Q: What does PW6B95-D3(BJ)//ωB97X-D3(BJ) give for an intermediate of the gas-phase ligand exchange NiCp2 + AlCl3 → NiCpCl + AlCpCl2 (spin multiplicity 3, containing both old and new bonds) (remark: not checked against measurements)?
A: The enthalpy at 298 K with respect to the infinitely separated reactants is -59.2 kJ mol⁻¹.

Task: estimate the r²SCAN-D4//ωB97X-D3(BJ) result for the reactant complex of the gas-phase ligand exchange Ta(CH3)3Cl2 + AlH3 → TaH(CH3)2Cl2 + AlH2(CH3) (singlet) (remark: not checked against measurements).
Answer: enthalpy at 298 K with respect to the infinitely separated reactants -87.1 kJ mol⁻¹

Task: estimate the ωB97M-V//ωB97X-D3(BJ) result for the reactant complex of the gas-phase abstraction MoO2I2 + CH3 → MoO2I + CH3I (doublet) (remark: not checked against measurements).
Answer: enthalpy at 298 K with respect to the infinitely separated reactants -17.0 kJ mol⁻¹

Task: estimate the PW6B95-D3(BJ)//ωB97X-D3(BJ) result for the reactant complex of the gas-phase reaction Al(CH3CH(CH3)O)(CH3)2 + Si(O)(OSiH3)3 → Al(CH3C(CH3)O)(CH3)2 + Si(OH)(OSiH3)3 (doublet; second reactant: a molecular model of a non-bridging oxygen, which is an Si-O radical; surface modeled: silica) (remark: not checked against measurements).
Answer: enthalpy at 298 K with respect to the infinitely separated reactants -286.7 kJ mol⁻¹